| compound | space group | system | method | remark | result |
|---|---|---|---|---|---|
| 1T-titanium diselenide | - | free-standing 2D crystal, 2-layer | r2SCAN+D3(BJ) | - | density of states within about 0.2 eV of the Fermi level 0.235 states/eV per atom |
| ordered Zr0.5Ti0.5Si | P2_1/m, no. 11 | - | revPBE | - | density of states within about 0.2 eV of the Fermi level 0.288 states/eV per atom |
| HfNi4As2 | P42/mnm | (001) surface, 3.8 Å film | PBE | - | density of states within about 0.2 eV of the Fermi level 1.046 states/eV per atom |
| (10-10) AgAu surface | R-3m, no. 166 | film thickness 5.9 Å | PBE | - | density of states within about 0.2 eV of the Fermi level 0.382 states/eV per atom |
| rock-salt lanthanum monotelluride | - | - | LDA | - | density of states within about 0.2 eV of the Fermi level 0.592 states/eV per atom; mean Fermi velocity 8.095 10⁵ m/s |
| ZrCo2Si2 | I4/mmm, no. 139 | - | PBE | - | density of states within about 0.2 eV of the Fermi level 0.501 states/eV per atom |
| LaH2 | - | (111) film, about 10 Å thick, with Br for the outermost H | PBEsol | - | density of states within about 0.2 eV of the Fermi level 0.292 states/eV per atom |
| Ga3PAsSb | P3m1 | - | PBE | - | density of states within about 0.2 eV of the Fermi level 0.025 states/eV per atom |
| (110) Sn2Ir surface | Fm-3m, no. 225 | film thickness 6.7 Å | PBEsol | doubtful | density of states within about 0.2 eV of the Fermi level 0.494 states/eV per atom |
| (110) Pt2FeMo surface | P4/mmm, no. 123 | film thickness 3.8 Å | PBEsol | - | density of states within about 0.2 eV of the Fermi level 0.879 states/eV per atom; largest spin moment on one atom 2.985 μB |
| InTaPI | P3m1, no. 156 | free-standing 2D crystal, 3-layer | LDA | - | density of states within about 0.2 eV of the Fermi level 0.575 states/eV per atom |
| NiFe | C2 | (100) surface, 6.0 Å film | PBEsol | - | density of states within about 0.2 eV of the Fermi level 0.989 states/eV per atom; largest spin moment on one atom 2.790 μB |
| (11-20) tantalum carbide surface | P6_3/mmc, no. 194 | film thickness 7.4 Å | PBE | - | density of states within about 0.2 eV of the Fermi level 0.549 states/eV per atom |
| Ta2WSi6 | C222 | (001) surface, 19.6 Å film | PBE | - | density of states within about 0.2 eV of the Fermi level 0.491 states/eV per atom |
| (100) CrCuF4 surface | Cmmm, no. 65 | film thickness 13.5 Å | PBEsol | - | density of states within about 0.2 eV of the Fermi level 0.483 states/eV per atom; spin polarisation near the Fermi level 64.13 %; largest spin moment on one atom 3.409 μB |
| (111) CaF2-type cobalt disilicide surface | - | film thickness 12.2 Å | WC | - | density of states within about 0.2 eV of the Fermi level 0.511 states/eV per atom |
| tantalum disilicide | - | (0001)-oriented film, ~9 Å thick, outermost Si replaced by Al | PBEsol | - | density of states within about 0.2 eV of the Fermi level 0.547 states/eV per atom |
| theta-Ga2Cu | P4/mmm, no. 123 | - | PBEsol | - | density of states within about 0.2 eV of the Fermi level 0.252 states/eV per atom; mean Fermi velocity 11.31 10⁵ m/s |
| (100) Ga3PdLa surface | I-4m2, no. 119 | film thickness 6.3 Å | LDA | - | density of states within about 0.2 eV of the Fermi level 0.601 states/eV per atom |
| magnesium oxide | - | (110)-oriented film, ~10 Å thick, outermost Mg replaced by Ni | PBE | - | density of states within about 0.2 eV of the Fermi level 0.248 states/eV per atom; spin polarisation near the Fermi level -94.91 %; largest spin moment on one atom 1.503 μB |
| (11-20) NbAlN2 surface | R-3m, no. 166 | film thickness 8.7 Å | r2SCAN+rVV10 | - | density of states within about 0.2 eV of the Fermi level 0.157 states/eV per atom |
| (110) L10 CuNi surface | - | film thickness 3.5 Å | LDA | - | density of states within about 0.2 eV of the Fermi level 1.853 states/eV per atom; spin polarisation near the Fermi level -67.72 %; largest spin moment on one atom 0.443 μB |
| rock-salt HfC | Fm-3m | (110) surface, 6.6 Å film | WC | - | density of states within about 0.2 eV of the Fermi level 0.243 states/eV per atom |
| Mg3Sn | - | (0001) film, about 10 Å thick, with In for the outermost Mg | revPBE | doubtful | density of states within about 0.2 eV of the Fermi level 0.473 states/eV per atom |